{"formula": "AuInZr", "sg": "P63/mmc, No. 194", "xc": "HSE06", "DOS near E_F (about ±0.4 eV) [states/eV per atom]": 0.317}
{"formula": "AlIrLu", "sg": "P-62m, No. 189", "xc": "LDA+SOC", "DOS near E_F (about ±0.4 eV) [states/eV per atom]": 0.605}
{"formula": "Hf3Te2", "sg": "I4/mmm, No. 139", "xc": "rev-vdW-DF2", "DOS near E_F (about ±0.4 eV) [states/eV per atom]": 0.605}
{"formula": "CuIn3Pd12", "sg": "P4/mmm, No. 123", "case": "Cd substituting for Pd (site 1 of 5), substituted fraction x = 1/24", "xc": "r2SCAN+SOC", "DOS near E_F (about ±0.4 eV) [states/eV per atom]": 0.665}
{"formula": "Ir2TaTi5", "sg": "P-4m2, No. 115", "xc": "r2SCAN+rVV10", "DOS near E_F (about ±0.4 eV) [states/eV per atom]": 1.087}
{"formula": "BaH2Sb2Sr", "sg": "P1, No. 1", "xc": "PBEsol", "DOS near E_F (about ±0.4 eV) [states/eV per atom]": 0.109, "ΔH_mix relative to BaSbH (P1) and SrSbH (P1) [meV/atom]": 0.008}
{"formula": "Ir7Ni2Y3", "sg": "C2/m, No. 12", "xc": "vdW-DF3-opt2", "DOS near E_F (about ±0.4 eV) [states/eV per atom]": 0.812}
{"formula": "Al5Pt11", "sg": "P2/m, No. 10", "case": "Pd substituting for Pt (site 1 of 7), substituted fraction x = 1/22", "xc": "PBEsol", "DOS near E_F (about ±0.4 eV) [states/eV per atom]": 0.357}
{"formula": "Te6V2Zr", "case": "Bi substituting for Te (next to 2 V and 1 Zr) in a sheet, substituted fraction x = 1/18", "xc": "HSE06", "DOS near E_F (about ±0.4 eV) [states/eV per atom]": 0.218, "spin polarization near the Fermi level [%]": 15.99, "largest local spin magnetic moment μ_spin [μ_B]": 2.057}
{"formula": "Ni3PtSi2", "sg": "P4mm, No. 99", "case": "neutral Si vacancy (next to 8 Ni and 1 Pt), 24 atoms per supercell", "xc": "v2-sregTM", "DOS near E_F (about ±0.4 eV) [states/eV per atom]": 0.485}
{"formula": "Ag2BaBi2", "sg": "P-1, No. 2", "case": "In substituting for Ag (6-fold site), substituted fraction x = 1/12", "xc": "r2SCAN+rVV10+SOC", "DOS near E_F (about ±0.4 eV) [states/eV per atom]": 0.246}
{"formula": "La2Pt4InSi3", "sg": "P-4m2", "case": "neutral Si vacancy (4-fold site), 30-atom cell", "xc": "r2SCAN+SOC", "DOS near E_F (about ±0.4 eV) [states/eV per atom]": 0.540}
{"formula": "CuGa2Te4", "sg": "P-42m, No. 111", "case": "neutral Te vacancy, 28 atoms per supercell", "xc": "LDA", "DOS near E_F (about ±0.4 eV) [states/eV per atom]": 0.379}
{"formula": "Mn3CoSi4", "sg": "R3", "case": "Zn substituting for Co, 1 in 4", "xc": "PBEsol", "DOS near E_F (about ±0.4 eV) [states/eV per atom]": 0.773, "spin polarization near the Fermi level [%]": -4.29, "net spin magnetization integrated over the cell [μ_B]": 6.278, "largest local spin magnetic moment μ_spin [μ_B]": 0.729}
{"formula": "Ni5Pd", "sg": "P-62m, No. 189", "xc": "PBEsol", "DOS near E_F (about ±0.4 eV) [states/eV per atom]": 1.600, "spin polarization near the Fermi level [%]": -71.77, "largest local spin magnetic moment μ_spin [μ_B]": 0.732}
{"formula": "AsCo6MgP3", "sg": "P-6m2, No. 187", "case": "Ir substituting for Co (4-fold site), substituted fraction x = 1/18", "xc": "r2SCAN", "DOS near E_F (about ±0.4 eV) [states/eV per atom]": 0.584}
{"formula": "MoNi8", "sg": "I4/mmm, No. 139", "xc": "GAM", "DOS near E_F (about ±0.4 eV) [states/eV per atom]": 1.318}
{"formula": "quadruple perovskite CaMn3O12V4", "case": "Se substituting for O, substituted fraction x = 1/24", "xc": "PBEsol", "DOS near E_F (about ±0.4 eV) [states/eV per atom]": 0.503, "spin polarization near the Fermi level [%]": 48.89, "net spin magnetization integrated over the cell [μ_B]": 37.51, "largest local spin magnetic moment μ_spin [μ_B]": 3.711}
{"formula": "Ag2Ca3Pd7", "sg": "C2/m, No. 12", "case": "neutral Pd on the Ca site (16-fold site), 36 atoms per supercell", "xc": "PBEsol", "remark": "doubtful: it relaxed to a cell whose proportions differ from the given one's by over 8%", "DOS near E_F (about ±0.4 eV) [states/eV per atom]": 0.535}
{"formula": "Ti4InSiC2", "sg": "P-6m2", "xc": "r2SCAN+SOC", "DOS near E_F (about ±0.4 eV) [states/eV per atom]": 0.376}
{"formula": "HfPtSc", "sg": "Pnma, No. 62", "case": "Fe substituting for Pt, substituted fraction x = 1/8", "xc": "HSE06", "DOS near E_F (about ±0.4 eV) [states/eV per atom]": 0.507}
{"formula": "L12 AuCu3", "sg": "Pm-3m", "xc": "WC", "DOS near E_F (about ±0.4 eV) [states/eV per atom]": 0.297}
{"formula": "La2P3Rh4Sc", "sg": "P-4m2, No. 115", "xc": "mBEEF", "DOS near E_F (about ±0.4 eV) [states/eV per atom]": 0.528}
{"formula": "Ge2MgRu2", "sg": "P4/mbm, No. 127", "case": "neutral Mg on the Ge site, 30 atoms per supercell", "xc": "r2SCAN", "DOS near E_F (about ±0.4 eV) [states/eV per atom]": 0.380}